First-principles data

- SrIrZn2 [P63/mmc]: SevenNet-l3i5 (machine-learned potential) formation energy per atom -0.35 eV per atom
- La2Pt2GaGe5 [Amm2]: r2SCAN meta-GGA formation energy per atom -0.84 eV per atom
- YCu4Ga6 [P-6m2]: vdW-DF-cx (remark: doubtful: it includes the strain energy of another functional's geometry) formation energy per atom -0.21 eV per atom
- MoWPt₄Ni₃ [No. 8]: HSE06 hybrid DFT (remark: doubtful: it includes the strain energy of another functional's geometry) formation energy per atom -0.24 eV per atom
- MoPd4 [R-3m]: MACE-MPA-0 (machine-learned potential) formation energy per atom -0.04 eV per atom
- ordered InP₀.₃₇₅Sb₀.₆₂₅ [No. 8]: N12 formation energy per atom -0.05 eV per atom
- LaIrZn [Pnma]: DFT (PBEsol) formation energy per atom -0.57 eV per atom
- MgZr₃Ti₂ [No. 123]: DFT (PBEsol) formation energy per atom 0.02 eV per atom
- LaY₄Al₂ [No. 166]: r2SCAN meta-GGA formation energy per atom -0.25 eV per atom
- ordered Ba₀.₅Sr₀.₅BiCuS₃ [No. 38]: r2SCAN meta-GGA formation energy per atom -1.07 eV per atom
- ordered Y₂ZnSn₀.₅Si₀.₅N₄ [No. 8]: DFT (PBEsol) formation energy per atom -0.94 eV per atom
- Zr₆IrSb₂ [No. 189]: r2SCAN meta-GGA formation energy per atom -0.80 eV per atom
- CGeSi₃ [No. 44]: DFT-LDA (remark: doubtful: it includes the strain energy of another functional's geometry) formation energy per atom 0.16 eV per atom
- Zr₂TiS₄Se₂ [No. 8], freestanding sheet, 1-layer: PET-OMat-S+D3(BJ) (machine-learned potential) formation energy per atom -1.36 eV per atom
- CaZnS2 [Pmmn]: WC formation energy per atom -1.40 eV per atom
- ZnGa₂Po₃Te [No. 8]: DFT (PBEsol) formation energy per atom -0.18 eV per atom
- ZrCoSi [No. 62]: rev-vdW-DF2 (remark: doubtful: it includes the strain energy of another functional's geometry) formation energy per atom -0.88 eV per atom
- YSc2N [R-3m]: HSE06 hybrid DFT (remark: doubtful: it includes the strain energy of another functional's geometry) formation energy per atom -0.91 eV per atom
- Cd4AlGa3As4S4 [R3m]: HSE06 hybrid DFT formation energy per atom -0.64 eV per atom
- Cs₂PdH₂ [No. 58]: HSE06 hybrid DFT formation energy per atom -0.34 eV per atom
- WCr₄ [No. 87]: vdW-DF-C09 (remark: doubtful: it includes the strain energy of another functional's geometry) formation energy per atom 0.07 eV per atom
- NiCuZnAl [P4mm]: r2SCAN-L (remark: doubtful: it includes the strain energy of another functional's geometry) formation energy per atom -0.31 eV per atom
- Ti₄AuInC₂ [No. 187]: PET-OMat-S (machine-learned potential) formation energy per atom -0.70 eV per atom
- Cu₆Zn [No. 148]: BEEF-vdW (remark: doubtful: it includes the strain energy of another functional's geometry) formation energy per atom -0.01 eV per atom